compound  space group  system  method  remark  result
Ag2MnSnS4  I-42m  -  DFT-LDA  doubtful  near-Fermi-level density of states (DOS, window half-width ≈ 0.2 eV) 0.147 states/eV per atom; spin polarization near the Fermi level 26.59 %
Au1 H1 O2  Pmn2₁  external pressure of 10 GPa  SCAN  -  near-Fermi-level density of states (DOS, window half-width ≈ 0.2 eV) 0.349 states/eV per atom
Cl1 H2 Li2 P1  Amm2  -  r²SCAN+D3(BJ)  -  near-Fermi-level density of states (DOS, window half-width ≈ 0.2 eV) 0.089 states/eV per atom
Co1 Cu3  R3̄m  -  LAK  -  near-Fermi-level density of states (DOS, window half-width ≈ 0.2 eV) 0.397 states/eV per atom; avg. Fermi velocity v_F 6.372 10⁵ m/s; spin polarization near the Fermi level -32.38 %; max. atomic spin moment m_s 1.985 Bohr magnetons